Within DFT (PBEsol), MgCdTe₂ (space group P4̄m2, no. 115) is found to have a theoretical smallest direct gap of 1.448 eV. Within DFT (r2SCAN), antimony(III,V) oxide (SbO₂) (space group I4₁/amd, no. 141) is found to have a density of 5.557 g/cm³, a mean distance to the nearest neighbour of 2.128 Å, a lattice constant a of 4.104 Å, a lattice constant c of 10.91 Å and a mean distance from the Sb site to its 6 nearest neighbours of 2.140 Å. As measured, SbO2 (orthorhombic, Pna21) has a density of 6.64 g/cm³ (298 K). Fe11Si (space group Cmmm) (at 3 GPa) was studied in DFT (r2SCAN), where its volume equals 11 Å³/atom. Within SG4, BaSrAl₄O₈ (space group P3̄1m, no. 162) (remark: without LO-TO splitting) is found to have a highest zone-center phonon frequency of 930 cm-1. Within DFT (PBEsol), InGaAl₄Sb₄P₂ (space group Cm, no. 8) is found to have a volume of 27 Å³/atom. BaSrLa₂N₂O₂ (space group R3m, no. 160) (R3m order with 40% unlike pairs) was studied in hybrid DFT (HSE06), where its theoretical band gap equals 2.1 eV. Within DFT (r2SCAN), CuSn2Sb3 (space group Cc) (at 1 GPa) is found to have a lattice constant a of 7.717 Å, a lattice constant b of 13.34 Å, a lattice constant c of 7.708 Å, a density of 5.923 g/cm³, a mean distance to the nearest neighbour of 2.620 Å and a shortest distance from Sb to its first shell of neighbours of 2.511 Å. Within DFT (r2SCAN), IrRh₃Al₁₂ (space group Imm2, no. 44) (+1.8% shear strain between [100] and [001]) is found to have a mean distance to the nearest neighbour of 2.498 Å, a shortest distance from Rh to its first shell of neighbours of 2.442 Å and a longest distance from Rh to its first shell of neighbours of 2.833 Å. Within PET-OMat-S+D3(BJ) (machine-learned potential), Hg₄SSeTe₂ (space group Ama2, no. 40) is found to have a highest zone-centre vibration of the computed cell of 241.6 cm⁻¹ and an energy relative to the I-42m order of -3.572 meV/atom. Within r2SCAN+SOC, Hf₂NbSi₂Ge (space group Cmmm, no. 65) is found to have a formation energy of -0.4 eV/atom. Within DFT (LDA), CdHg₂Te₃ (space group F222, no. 22) is found to have a density of states within about 0.2 eV of the Fermi level of 0.389 states/eV per atom. Within MS2, As2PTe3 (space group P-3m1) is found to have a density of states within about 0.4 eV of the Fermi level of 0.192 states/eV per atom. IrCo2Pd2 (space group P4/n) was studied in DFT (PBEsol), where its net magnetic moment equals 0.8 μB/atom. Sn2Se3 (space group R-3m) was studied in hybrid DFT (HSE06) (remark: doubtful: it includes the strain energy of another functional's geometry), where its formation energy equals -0.3 eV/atom. Sc₄RhCo₃ (space group P4/mmm, no. 123) was studied in DFT (LDA) (remark: doubtful: it includes the strain energy of another functional's geometry), where its formation energy equals -0.6 eV/atom. CoPd₂ (space group I4/mmm, no. 139) was studied in DFT (PBEsol), where its net magnetic moment equals 0.9 μB/atom. Ta₂Cr₃ (space group I4/mmm, no. 139) was studied in DFT (r2SCAN), where its density equals 12.30 g/cm³, its mean distance to the nearest neighbour equals 2.581 Å, its lattice constant a equals 3.024 Å, its lattice constant c equals 15.29 Å and its mean distance from the Ta site to its 14 nearest neighbours equals 2.815 Å. Mg₂Cd₃Se₃Te₂ (space group R3m, no. 160) was studied in PET-MAD-S 1.6+D3(BJ) (machine-learned potential), where its volume equals 30 Å³/atom. Ag₃HfRh₈ (space group P3m1, no. 156) was studied in hybrid DFT (HSE06), where its volume equals 16 Å³/atom. Lu₅BiSe₄ (space group Immm, no. 71) (on the lattice of Sc5BiSe4) was studied in DFT (r2SCAN), where its mean distance to the nearest neighbour equals 2.743 Å and its mean distance from the Lu site to its 6 nearest neighbours equals 2.792 Å. Sr₂ZnSb₂ (space group Cmc2₁, no. 36) was studied in HSEsol, where its theoretical smallest direct gap equals 1.077 eV. Within DFT (r2SCAN), TaVCo4Mo2 (space group P-4m2) is found to have a density of 10.74 g/cm³, a mean distance to the nearest neighbour of 2.518 Å, a lattice constant a of 4.128 Å, a lattice constant c of 5.985 Å and a mean distance from the V site to its 8 nearest neighbours of 2.506 Å. Within rev-vdW-DF2, In₂GaSb₃ (space group C2/m, no. 12) (C2/m order) (remark: doubtful: it includes the strain energy of another functional's geometry) is found to have a formation energy of 0.0 eV/atom. Within DFT (r2SCAN), KFeSe₂ (space group C2/c, no. 15) is found to have a lattice constant a of 7.344 Å, a lattice constant b of 11.77 Å, a lattice constant c of 5.658 Å, a density of 3.749 g/cm³, a mean distance to the nearest neighbour of 2.621 Å and a β of the conventional cell of 113.6 °. Ba₆MgAg (space group I4/mmm, no. 139) was studied in PET-OMat-S (machine-learned potential), where its shear modulus (Hill average) equals 7.30 GPa, its Young's modulus (Hill average) equals 17.76 GPa, its elastic constant C11 equals 19.07 GPa, its elastic constant C12 equals 8.10 GPa, its elastic constant C13 equals 5.99 GPa and its elastic constant C33 equals 16.29 GPa. RhBi2 (space group C2/m) was studied in AM05, where its density of states within about 0.2 eV of the Fermi level equals 0.549 states/eV per atom. Zr₄NiGaN₂ (space group P6̄m2, no. 187) (-0.75% biaxial strain in the (0001) plane) was studied in DFT (r2SCAN), where its density of states within about 0.2 eV of the Fermi level equals 0.683 states/eV per atom, its energy relative to the unstrained cell equals 1.185 meV/atom and its mean in-plane stress, positive in tension equals -1.848 GPa. PdCd (space group Pm-3m) (on the lattice of PdIn) was studied in hybrid DFT (HSE06) (remark: doubtful), where its mean Fermi velocity equals 8.738 10⁵ m/s. Within DFT (PBEsol), NiW (space group Pm-3m) (remark: without LO-TO splitting) is found to have a highest zone-center phonon frequency of 72 cm-1. Within DFT (r2SCAN), La6CuAgAl6Si4 (space group P-62m) is found to have a density of states within about 0.4 eV of the Fermi level of 0.442 states/eV per atom. Within DFT (r2SCAN), Bi₃NbO₇ (space group C222₁, no. 20) is found to have a mean electron effective mass of 0.65 m_e. Within r2SCAN+D3(BJ), C6I2N4Se2 (space group P21/c) (at 6 GPa) is found to have a volume of 14 Å³/atom.